RbF (space group P63/mmc); PBE; calculated E_g: 4.84 eV [measured: RbF (NaCl structure, Fm-3m): band gap 10.3 eV]